Computed values

GGA-PBEsol predicts that Y2GeSiO7 (Cm) has an incompressibility of 134 GPa. GGA-PBEsol gives Ga2LuAlO6 (R3, no. 146) an incompressibility of 197 GPa. GGA-PBE gives HfZr2N3 (P-3m1) an incompressibility of 254 GPa. GGA-PBEsol predicts that La3ThZn2 (Fmm2) has an incompressibility of 51 GPa. GGA-PBE gives Ba3CdO4 (Pm-3m, no. 221) an incompressibility of 71 GPa. r²SCAN gives ordered Si0.25Ge0.75C (P-43m, no. 215) an incompressibility of 204 GPa. PBE+D3(BJ) gives HfTiN2Cl2 (P21/m) an incompressibility of 45 GPa. EAM (force field) gives Fe2CoNi (Cmcm, no. 63) (remark: doubtful: it relaxed to a cell whose proportions differ from the given one's by over 8%) an incompressibility of 157 GPa. r²SCAN predicts that AgSb (P4/mmm, no. 123) has an incompressibility of 72 GPa. MACE-MPA-0 (machine-learned potential) gives Pd5PtGa2 (I4/mmm) an incompressibility of 145 GPa. PET-OMat-S+D3(BJ) (machine-learned potential) predicts that ordered Cd0.8Hg0.2Se (Imm2, no. 44) has an incompressibility of 49 GPa. PET-OMat-S+D3(BJ) (machine-learned potential) predicts that InSbY3Al3N8 (Pm) has an incompressibility of 105 GPa.